Relaxed structures from a DFT study of these cases:
- Si on N's site with added H near the interface of Si3N4 on the polar faces of GaN
- Si on N's site near the interface of Si3N4 on the polar faces of GaN

They can include metastable forms and reference structures, such as a clean host or a free molecule. Learned potentials proposed many of the starting structures, and made any amorphous part.

A periodic cell (Ga75H21N146Si50), relaxed in r2SCAN:
292
Lattice="11.4786 0 0 -0.4415 11.4701 0 -0.2932 -0.2245 23.9293" pbc="T T T"
H 7.296 10.247 0.017
N 10.167 1.196 0.427
N 0.033 6.599 0.537
N 9.19 4.373 0.674
N 1.688 0.392 0.827
N 7.001 1.928 0.784
N 3.843 2.681 0.831
N 0.767 3.533 0.827
N 6.142 4.947 0.764
N 3.063 5.739 0.844
N 2.169 8.823 0.821
N 10.543 9.598 0.78
N 4.308 11.062 0.764
N 8.31 7.319 0.922
N 5.274 8.045 0.882
N 7.433 10.366 1.009
Ga 8.747 2.457 1.244
Ga 9.248 10.933 1.331
Ga 6.539 0.233 1.437
Ga 3.373 0.866 1.446
Ga 0.406 1.64 1.351
Ga 5.699 3.132 1.401
Ga 10.955 4.837 1.415
Ga 4.755 6.227 1.406
Ga 1.791 6.993 1.354
Ga 10.14 7.806 1.35
Ga 0.842 10.145 1.393
Ga 2.589 4.052 1.46
Ga 7.854 5.524 1.461
Ga 3.922 9.305 1.471
Ga 7.006 8.577 1.56
N 0.352 1.689 3.326
N 8.807 2.442 3.264
N 10.971 4.777 3.33
N 1.696 7.041 3.332
N 10.113 7.793 3.306
N 9.236 10.874 3.314
N 6.54 0.148 3.391
N 3.474 0.902 3.389
N 5.659 3.212 3.357
N 2.573 3.954 3.396
N 7.884 5.498 3.378
N 4.818 6.271 3.369
N 3.915 9.322 3.386
N 0.807 10.072 3.364
N 7.012 8.564 3.464
Ga 1.682 0.401 3.988
Ga 10.099 1.172 4.009
Ga 7.018 1.948 3.952
Ga 3.904 2.685 4.021
Ga 0.808 3.451 3.99
Ga 9.217 4.207 3.975
Ga 6.104 4.983 4.008
Ga 3.026 5.76 3.971
Ga -0.045 6.548 4.004
Ga 8.366 7.284 4.017
Ga 5.228 8.04 4.042
Ga 2.129 8.816 4.007
Ga 10.539 9.57 4.021
Ga 7.465 10.382 4.01
Ga 4.343 11.112 4.043
N 1.684 0.405 5.939
N 7.012 1.941 5.92
N 0.816 3.433 5.943
N 9.219 4.196 5.924
N 6.113 4.981 5.945
N 3.027 5.749 5.93
N -0.048 6.495 5.94
N 2.144 8.817 5.935
N 10.096 1.122 5.987
N 3.906 2.692 5.968
N 8.35 7.279 5.956
N 5.225 8.048 5.971
N 10.534 9.513 6.003
N 7.464 10.368 5.965
N 4.338 11.113 5.982
Ga 7.885 5.482 6.543
Ga 7 8.572 6.543
Ga 6.549 0.167 6.577
Ga 3.433 0.914 6.624
Ga 0.387 1.657 6.637
Ga 8.771 2.413 6.592
Ga 5.674 3.195 6.583
Ga 2.579 3.972 6.587
Ga 10.99 4.705 6.57
Ga 4.784 6.253 6.579
Ga 1.726 7.043 6.565
Ga 3.889 9.326 6.61
Ga 9.242 10.791 6.641
Ga 10.118 7.727 6.71
Ga 0.833 10.092 6.67
N 6.51 0.191 8.532
N 8.773 2.415 8.546
N 5.68 3.22 8.535
N 2.576 3.995 8.546
N 10.996 4.719 8.52
N 7.892 5.522 8.475
N 4.776 6.252 8.525
N 1.692 7.068 8.505
N 7.012 8.584 8.48
N 3.929 9.316 8.546
N 0.939 10.146 8.531
N 3.449 0.971 8.575
N 0.388 1.68 8.612
N 9.191 10.809 8.668
Ga -0.129 6.596 8.979
Ga 8.434 7.357 8.995
Ga 9.208 4.244 9.101
Ga 6.134 5.004 9.132
Ga 5.244 8.036 9.108
Ga 6.99 1.955 9.191
Ga 3.904 2.736 9.198
Ga 0.843 3.466 9.231
Ga 2.989 5.783 9.176
Ga 2.103 8.87 9.194
Ga 7.313 10.368 9.185
Ga 4.282 11.12 9.161
Ga 1.695 0.353 9.27
Ga 10.12 1.17 9.26
N 9.642 9.602 9.365
N 10.118 9.725 10.52
N -0.046 6.648 10.946
N 8.347 7.362 10.931
N 9.207 4.334 11.032
N 5.27 8.034 11.045
N 6.152 4.999 11.084
N 3.004 5.811 11.129
N 7.337 10.428 11.129
N 4.262 11.108 11.116
N 10.045 1.245 11.182
N 6.985 1.973 11.159
N 3.901 2.783 11.162
N 0.829 3.524 11.233
N 2.19 8.853 11.171
N 1.741 0.45 11.279
Ga 10.101 7.909 11.45
Ga 10.972 4.877 11.582
Ga 7.887 5.628 11.649
Ga 7.014 8.601 11.64
Ga 6.44 0.186 11.748
Ga 8.763 2.568 11.719
Ga 4.804 6.258 11.681
Ga 3.971 9.277 11.717
Ga 3.5 1 11.825
Ga 5.671 3.247 11.759
Ga 1.69 7.095 11.76
Ga 0.348 1.694 11.863
Ga 2.599 4.066 11.906
Ga 9.053 10.993 11.896
Ga 1.061 10.141 12.108
H 0.204 1.561 13.409
Ga 10.517 9.816 13.417
H 3.855 1.251 13.484
N 10.829 5.252 13.536
N 10.07 7.906 13.525
N 7.014 8.311 13.539
N 6.018 0.068 13.576
N 8.872 3.031 13.561
N 8.163 5.864 13.571
N 5.05 6.114 13.579
N 1.444 7.216 13.713
N 4.154 8.662 13.726
N 5.539 3.203 13.813
N 2.945 4.312 13.787
H 0.019 4.581 13.955
N 8.834 0.223 14.082
H 6.512 3.403 14.066
Si 9.173 4.632 14.054
Si 8.414 7.482 14.09
H 4.348 9.614 14.078
N 1.917 9.903 14.098
Si -0.138 6.844 14.23
Si 5.551 7.613 14.168
Si 4.559 4.68 14.331
H 0.441 2.698 14.399
Si 5.394 1.4 14.536
Si 2.515 8.345 14.504
H 9.134 11.194 14.559
Si 7.268 -0.13 14.702
Si 8.683 1.859 14.79
N 0.557 3.42 15.12
Si 2.184 3.92 15.249
N 7.068 1.534 15.342
Si 1.113 10.637 15.308
N 1.528 0.844 15.52
N 10.786 10.572 15.52
N 9.23 4.37 15.72
N 3.392 2.75 15.833
N 8.516 7.951 15.787
N 4.583 0.442 15.948
N 10.07 1.866 15.893
N 5.747 7.655 15.888
N 6.54 10.22 15.927
N -0.377 6.809 15.97
Si 10.63 3.474 16.148
N 4.709 4.851 16.072
Si -0.124 0.801 16.183
N 2.858 7.999 16.192
Si 3.014 1.212 16.326
H 9.067 5.134 16.364
N 1.955 5.263 16.381
Si 7.057 8.643 16.407
Si 9.809 7.589 16.862
Si 4.435 7.912 16.91
N 1.342 10.045 16.943
Si 5.231 10.874 16.941
H 6.37 2.045 17.027
Si 4.551 3.365 16.984
Si 0.507 5.759 17.135
Si 3.451 5.412 17.188
Si -0.333 10.167 17.233
N 11.081 4.223 17.591
Si 2.55 9.129 17.626
N 4.273 9.551 17.559
N 5.682 2.363 17.727
H 6.814 6.029 17.808
N -0.201 0.277 17.882
N 2.537 1.399 17.943
N 10.313 8.913 17.891
N 9.395 6.435 18.044
N 4.103 6.687 18.106
N 7.113 8.772 18.125
N 6.857 0.127 18.171
N 3.492 4.021 18.187
H 2.005 0.649 18.356
H 8.787 2.132 18.553
N 0.608 6.753 18.567
Si 7.928 5.979 18.767
Si 2.67 2.763 18.947
Si 7.375 10.364 18.865
Si 10.073 3.881 19.033
Si 5.924 1.28 19.146
N 9.662 2.196 19.072
N 8.363 4.418 19.316
Si 10.566 6.507 19.341
N 2.126 8.822 19.342
Si 10.367 0.67 19.364
N 8.989 10.663 19.47
Si 10.118 9.291 19.607
Si 6.514 8.122 19.697
Si 4.291 6.266 19.827
N 4.978 -0.064 19.935
Si 1.606 7.254 19.944
N 1.289 3.033 19.963
N 3.807 2.309 20.124
N 10.929 4.979 20.055
N 5.436 4.892 20.168
N 7.507 6.851 20.217
N 2.568 5.852 20.266
N 9.899 7.766 20.281
N 4.911 7.916 20.266
N 6.648 9.748 20.297
N 6.408 2.468 20.367
Si 7.123 4.033 20.427
N 2.147 0.31 20.492
Si 1.12 4.65 20.614
N -0.02 9.884 20.551
Si 1.728 10.053 20.572
Si 3.779 0.74 20.782
Si 4.905 3.359 20.762
Si 4.787 9.729 20.79
Si 1.132 1.589 21.04
N 10.991 0.926 21.089
H -0.384 10.699 21.064
Si 8.7 7.361 21.45
H 0.151 8.215 21.509
N 0.696 7.355 21.555
N 3.143 9.864 21.663
Si 7.262 10.083 21.901
N 8.367 0.271 22.123
N 7.372 4.291 22.165
N 0.768 4.814 22.317
N 9.548 6.014 22.346
N 8.21 8.734 22.297
N 4.524 3.621 22.417
N 5.536 10.137 22.386
H 7.571 0.808 22.491
N 4.083 0.923 22.459
Si 9.808 1.235 22.481
N 1.678 2.282 22.526
N 10.128 3.011 22.504
H 5.506 6.1 22.571
Si -0.166 6.222 22.65
Si 8.975 4.376 22.83
Si 5.797 4.702 22.948
Si 4.056 10.811 22.948
Si 3.433 2.385 23.042
Si 0.385 3.33 23.037
H 1.923 8.604 23.727
H 10.176 9.365 23.688
H 7.963 7.236 23.84
H 5.028 7.87 23.792
